When a sheet of 2H-WSSe (space group P63mc) (3 layers) is calculated with rev-vdW-DF2, the orientationally averaged effective hole mass (harmonic average) is 1.199 mₑ.

When TiSiN2O (space group Cm, no. 8) is calculated with DFT-PBE, the orientationally averaged effective hole mass (harmonic average) is 1.396 mₑ.

When NbTaLi2O6 (space group R-3, no. 148) is calculated with DFT-PBEsol, the orientationally averaged effective hole mass (harmonic average) is 1.696 mₑ, the Voigt–Reuss–Hill shear modulus is 99.41 GPa, the isotropic Young's modulus in the Voigt–Reuss–Hill (VRH) scheme is 243.9 GPa, the elastic stiffness c11 is 270.2 GPa and the elastic stiffness c12 is 51.65 GPa.

When PbGeSi4N8 (space group Pm, no. 6) is calculated with GFN1-xTB (tight binding) (remark: doubtful), the orientationally averaged effective hole mass (harmonic average) is 3.100 mₑ.

We ran LAK on K3CsP2O6F2 (space group Pmn2_1, no. 31) and found that its orientationally averaged effective hole mass (harmonic average) is 3.976 mₑ.

When InAlSeTe (space group Pm) is calculated with DFT (LDA), the orientationally averaged effective hole mass (harmonic average) is 0.188 mₑ.

When Sn8KRbP6O24 (space group R3, no. 146) is calculated with LAK, the orientationally averaged effective hole mass (harmonic average) is 2.089 mₑ and the E_mix (ref. KSn4P3O12 and RbSn4P3O12, both R3c) is -0.041 meV per atom.

We ran DFT-PBE on Zn3Ga2AlIn3O12 (space group Cm, no. 8) (remark: doubtful) and found that its orientationally averaged effective hole mass (harmonic average) is 1.252 mₑ.

We ran GLLB-SC on a free-standing 2D crystal of α-molybdic oxide (number of layers: 1) and found that its orientationally averaged effective hole mass (harmonic average) is 1.357 mₑ.

We ran DFT (LDA) on a free-standing 2D crystal of PtSnS4 (space group C2/m, no. 12) (number of layers: 1) and found that its orientationally averaged effective hole mass (harmonic average) is 0.475 mₑ.

We ran mBJ on ScGa3In2N6 (space group Pm, no. 6) (remark: doubtful) and found that its orientationally averaged effective hole mass (harmonic average) is 0.622 mₑ.

We ran DFT-PBE on ZnMg4O5 (space group C2/m, no. 12) and found that its orientationally averaged effective hole mass (harmonic average) is 1.160 mₑ.

When Pb3GeSSeTe2 (space group Pmm2) is calculated with rev-vdW-DF2, the orientationally averaged effective hole mass (harmonic average) is 0.208 mₑ.

We ran DFT-PBE on Hg2Zn3S4Se (space group R3m) and found that its orientationally averaged effective hole mass (harmonic average) is 0.282 mₑ.

When tetradymite Bi2Te2S is calculated with DFT (r2SCAN), the orientationally averaged effective hole mass (harmonic average) is 0.198 mₑ.

When a free-standing 2D crystal of W2S3Se (space group Pmn2_1, no. 31) (2 monolayers) is calculated with PBE+D3(BJ), the orientationally averaged effective hole mass (harmonic average) is 0.995 mₑ.

We ran DFT-PBE on NbTaLiNaO6 (space group R3, no. 146) and found that its orientationally averaged effective hole mass (harmonic average) is 2.748 mₑ.

We ran r²SCAN+D3(BJ) on Ga3In2AlN6 (space group C2/m, no. 12) (remark: doubtful) and found that its orientationally averaged effective hole mass (harmonic average) is 0.583 mₑ.

We ran DFT (r2SCAN) on HfGeSnSiO8 (space group I-4m2, no. 119) (remark: doubtful) and found that its orientationally averaged effective hole mass (harmonic average) is 1.696 mₑ.

When Ge3Sn2SiN8 (space group Pm) is calculated with PBEsol+D3 (remark: doubtful), the orientationally averaged effective hole mass (harmonic average) is 1.828 mₑ.

We ran DFT-PBEsol on Rb4Cl3F (space group Pm-3m) (remark: doubtful) and found that its orientationally averaged effective hole mass (harmonic average) is 5.358 mₑ.

When NbTaSc2O8 (space group C222, no. 21) is calculated with DFT-PBEsol (remark: doubtful), the orientationally averaged effective hole mass (harmonic average) is 1.812 mₑ.

When Cd5STe4 (space group Cm) is calculated with DFT-PBEsol (remark: doubtful: the gap is so narrow that the bands may be inverted), the orientationally averaged effective hole mass (harmonic average) is 0.122 mₑ.

When Nb2Ta2Ba5O15 (space group P-3m1, no. 164) is calculated with DFT (r2SCAN) (remark: doubtful), the orientationally averaged effective hole mass (harmonic average) is 1.565 mₑ.